Calculated properties

Crystal & Symmetry & Method & Result & measured \\
\hline
Rb3Sr2UTe6 & C2/m & r2SCAN+rVV10 & magnetic moment 0.00 μ_B/atom & - \\
monoclinic RbCmP$_{4}$O$_{12}$ & C2/c, monoclinic & DFT (r2SCAN) & calculated minimum direct energy gap 5.51 eV & - \\
tetragonal Pd$_{5}$Cu$_{2}$Au & I4/mmm, tetragonal & DFT (r2SCAN) & optical absorption per unit volume of a small spherical particle in water between 400 and 700 nm 19 μm²/μm³; optical absorption per unit volume of a small spherical particle in water between 700 and 1350 nm 3.9 μm²/μm³ & - \\
hexagonal SrPtSb & P$\bar{6}$m2, hexagonal & r2SCAN+rVV10 & DOS at E$_{F}$ 0.45 per eV per atom & - \\
Ag5Zn & P4/mmm & DFT (r2SCAN) & interband ε$_{2}$ at 3 eV 1.7; interband ε$_{2}$ at 5 eV 3.8 & - \\
orthorhombic Pd$_{3}$SnO$_{6}$ & Cmmm, orthorhombic & DFT (r2SCAN) & average volume of palladium atoms by Bader partitioning 14.2 Å^3; average volume of tin atoms by Bader partitioning 10.8 Å^3; average volume of oxygen atoms by Bader partitioning 10.6 Å^3 & - \\
cubic EuMgNiH$_{4}$ & P2$_{1}$3, cubic & DFT (r2SCAN) & modulus of rigidity 33.7 GPa; modulus of elasticity in tension 83.8 GPa; Poisson's ratio ν 0.24; density 5.09 g/cm^3; hydrostatic bulk modulus 54.3 GPa; universal anisotropic index 0.04 & - \\
trigonal NaZnCrCl$_{6}$ & P$\bar{3}$1c, trigonal & r2SCAN+U & electron eff. mass (ab plane) 25 m0; electron m* (∥ c) 20 m0 & - \\
triclinic LiFe$_{3}$O$_{4}$ & P$\bar{1}$, triclinic & hybrid DFT (HSE06) & calculated minimum direct energy gap 1.40 eV & - \\
LaZn2Ga2 & P4/nmm & DFT (r2SCAN) & La 5d partial density of states at the Fermi level per eV per La atom 0.51; La 4f partial density of states at the Fermi level per eV per La atom 0.084; Zn 3d partial density of states at the Fermi level per eV per Zn atom 0.013; Ga 4s partial density of states at the Fermi level per eV per Ga atom 0.032; Ga 4p partial density of states at the Fermi level per eV per Ga atom 0.30 & - \\
monoclinic Na$_{4}$CuPt$_{3}$O$_{8}$ & C2/m, monoclinic & DFT (r2SCAN) & energy above the convex hull 43 meV atom⁻¹; cohesive energy per atom 4.13 eV atom⁻¹; density 7.62 g/cm^3; E$_{form}$ (SOC) -1.145 eV atom⁻¹; cohesive energy with SOC 4.04 eV atom⁻¹ & - \\
Pd12CuB4 & Im-3 & DFT (r2SCAN) & average volume of palladium atoms by Bader partitioning 16.3 Å^3; average volume of copper atoms by Bader partitioning 11.8 Å^3; average volume of boron atoms by Bader partitioning 6.0 Å^3 & - \\
triclinic C$_{12}$H$_{12}$BiBr$_{3}$N$_{2}$ & P$\bar{1}$, triclinic & r2SCAN+rVV10 & ⟨q$_{Bader}$⟩(N) -1.37 e; ⟨q$_{Bader}$⟩(H) 0.07 e; ⟨q$_{Bader}$⟩(C) 0.17 e; ⟨q$_{Bader}$⟩(Bi) 1.60 e; ⟨q$_{Bader}$⟩(Br) -0.59 e & - \\
monoclinic Li$_{3}$Ge$_{3}$P$_{7}$ & P2$_{1}$/m, monoclinic & hybrid DFT (HSE06) & calculated bandgap energy 1.32 eV & - \\
Li2Mg3PaSe6 & C2/m & r2SCAN shifted to the HSE06 gap & refractive index n$_{b}$ at 589 nm 2.38; RI at 589 nm (along a) 2.38; index of refraction at 589 nm for light polarized perpendicular to the ab-plane 2.42 & - \\
tetragonal LiBaAgGeS$_{4}$ & I$\bar{4}$, tetragonal & DFT (r2SCAN) & principal component of the electric field gradient at the lithium site 0.163 ×10²¹ V/m²; η$_{Q}$(Li) 0.00; absolute value of the nuclear quadrupole coupling constant of lithium 0.158 MHz; highest nuclear quadrupole resonance frequency of lithium 0.079 MHz; principal component of the electric field gradient at the silver site 12.1 ×10²¹ V/m²; η$_{Q}$(Ag) 0.00 & - \\
tetragonal ordered BaCu$_{2}$Sn$_{0.5}$Ge$_{1.5}$ & P$\bar{4}$m2, tetragonal & DFT (r2SCAN) & principal component of the electric field gradient at the barium site 3.16 ×10²¹ V/m²; η$_{Q}$(Ba) 0.38; absolute value of the nuclear quadrupole coupling constant of barium 18.1 MHz; highest nuclear quadrupole resonance frequency of barium 9.24 MHz; principal component of the electric field gradient at the tin site -20.2 ×10²¹ V/m²; η$_{Q}$(Sn) 0.00 & - \\
tetragonal TiRh$_{5}$Al$_{4}$ & P4/mmm, tetragonal & DFT (r2SCAN) & bare plasma frequency ω$_{pl}$ 4.06 eV; root mean square (RMS) electron velocity on the Fermi surface 5.19 ×10⁵ m/s; resistivity–mean free path product (ρλ) 18.3 ×10⁻¹⁶ Ω m²; minimum plasma energy ħω_p 3.96 eV; maximum plasma frequency 4.27 eV; resistivity scaling figure of merit ρλ for the best axis 17.7 ×10⁻¹⁶ Ω m² & - \\
triclinic C$_{12}$H$_{14}$Br$_{2}$N$_{2}$PdS & P$\bar{1}$, triclinic & r2SCAN+rVV10 & C 2p orbital occupancy per atom 2.9; occupied C 2p band centre relative to the VBM -5.16 eV; S 3p orbital occupancy per atom 3.8; occupied S 3p band centre relative to the VBM -3.83 eV; Br 4p orbital occupancy per atom 5.5; occupied Br 4p band centre relative to the VBM -1.14 eV & - \\
monoclinic CuCrO$_{2}$ (cuprous chromite) & C2/m, monoclinic & hybrid DFT (HSE06) & calculated bandgap energy 3.26 eV & CuCrO2 (R-3m): band gap = 3.2 eV \\
monoclinic C$_{13}$H$_{14}$N$_{3}$O$_{4}$P & C2, monoclinic & r2SCAN+rVV10 shifted to the HSE06 gap & direct optical absorption onset E$_{onset}$ at 1 μm⁻¹ 3.33 eV; calculated excess of the optical onset over the energy gap 0.00 eV; direct optical absorption onset E$_{onset}$ at 10 μm⁻¹ 3.48 eV; 589 nm absorption coefficient due to k-conserving transitions 0.00 per μm; maximum theoretical PV efficiency for a 0.5-micrometer-thick absorber (direct absorption only) 2.0 % & - \\
orthorhombic BaCuPuTe$_{3}$ & Cmcm, orthorhombic & r2SCAN+rVV10 & ⟨q$_{Bader}$⟩(Ba) 1.41 e; ⟨q$_{Bader}$⟩(Cu) 0.16 e; ⟨q$_{Bader}$⟩(Pu) 1.57 e; ⟨q$_{Bader}$⟩(Te) -1.05 e & - \\
monoclinic ordered Rb$_{1.5}$Na$_{0.5}$AuP & Pm, monoclinic & r2SCAN+rVV10 & average volume per atom 28.6 Å3/atom & - \\
cubic Ti$_{6}$PtSb & Pm$\bar{3}$, cubic & DFT (r2SCAN) & absolute value of the nuclear quadrupole coupling constant of antimony 2.57 MHz; highest nuclear quadrupole resonance frequency of antimony 0.719 MHz & - \\